* MgCd₂Zn₂S₅ (space group R3m), Se_S (site 2 of 5), 1 in every 20 substituted: r2SCAN meta-GGA substitution energy E_sub 0.48 eV
* Pd2SiGe (space group P21), (001) surface, 10.7 Å film: PET-OMat-S (machine-learned potential) specific surface energy 0.57 J/m^2
* Hf₄C₃N (space group Pm3̄m), Se_C, 1 in every 12 substituted: GGA-PBEsol (remark: doubtful) substitution energy E_sub 2.05 eV
* ScCdInO₄ (space group R3m), (112̄0) slab, 5.2 Å slab: GGA-PBE electron affinity 4.08 eV
* In₈AsPSb₆ (space group Imm2): SevenNet-l3i5 (machine-learned potential) formation energy per atom -0.13 eV atom⁻¹
* WMo₃N₂ (space group Imm2), (100) slab, 6.3 Å slab: GGA-PBEsol WF 4.06 eV
* HfNbCN (space group R3m): GGA-PBEsol DOS within ~0.4 eV of EF 0.319 states/eV per atom
* NiPd (space group P3̄m1): GGA-PBE a 2.693 Å, cell length c 8.521 Å, crystallographic density Dx 10.24 g/cm3, average nearest-neighbor distance ⟨dNN⟩ 2.536 Å, minimum interatomic distance 2.434 Å
* hcp Co (space group P63/mmc), (0001) surface, 17.8 Å film: PBE+D2 magnetic moment per atom 1.60 μB per atom
* Sc₂InN₃ (space group Immm), Sc_In (q = 0), 30-atom supercell, referenced to the pure elements: GGA-PBEsol formation enthalpy -4.67 eV
* GeSi₂ (space group P1), As_Ge (next to 1 Ge and 3 Si), 1 in every 8 substituted: GGA-PBEsol a 3.895 Å, b-axis length 6.739 Å, cell length c 10.26 Å, avg. dopant–NN distance (4 neighbors) 2.446 Å, relative change in volume per atom -0.284 %
* Mg2SnSiN4 (space group C2), Al substituting for Sn, 1 in 4: GGA-PBE a 10.06 Å, b-axis length 4.716 Å, cell length c 9.323 Å, avg. dopant–NN distance (4 neighbors) 1.915 Å, relative change in volume per atom -1.997 %
* HfSn2S6 (space group C2/m): PBE+D3(BJ) mean layer spacing 5.808 Å
* WMo3SSe7 (space group P3m1), Ta substituting for Mo (site 1 of 3), 1 in 9: rev-vdW-DF2 a 3.301 Å, cell length c 25.79 Å, avg. dopant–NN distance (6 neighbors) 2.519 Å, relative change in volume per atom 0.405 %
* GdZnSi (space group P6̄m2): GGA-PBEsol cell volume per atom 19.4 Å³ per atom
* L12 PdAu₃ (space group Pm3̄m): GGA-PBE a 4.100 Å
* Mo₃WS₄Te₄, isolated sheet: GGA-PBEsol (remark: doubtful: it includes the strain energy of another functional's geometry) ΔE_mix vs. isostructural 2D WSTe and 2D MoSTe -1.944 meV/atom
* In₂GaSb₃ (space group Imm2), (010) slab, 20.3 Å slab: DFT-LDA electron affinity 4.49 eV
* WVS₂Se₂ (space group P3m1), As_S (next to 3 W), dopant: As, 25%: DFT-LDA DOS within ~0.4 eV of EF 0.584 states/eV per atom, spin polarisation of the electronic states near the Fermi level -3.56 %, net spin magnetisation per cell 0.539 Bohr magnetons, maximum local spin moment 0.359 Bohr magnetons
* In16Se11S (space group Pm): DFT-LDA mean interatomic distance between selenium and its 3 nearest neighbouring atoms 2.708 Å, mean interatomic distance between sulfur and its 3 nearest neighbouring atoms 2.622 Å
* ThCr2Si2-type BaPd₂As₂ (space group I4/mmm), (100) slab, 4.4 Å slab: GGA-PBE WF 3.41 eV
* Co₃Ni (space group P4/mmm): vdW-DF-cx cell volume per atom 10.5 Å³ per atom
* B1 ZrN, (001) slab, 9.1 Å slab: GGA-PBEsol DOS within ~0.2 eV of EF 0.440 states/eV per atom
* TiMoN₂ (space group P6̄m2), V_Ti (q = 0), calculated in a cell of 36 atoms: GGA-PBE DOS within ~0.4 eV of EF 0.317 states/eV per atom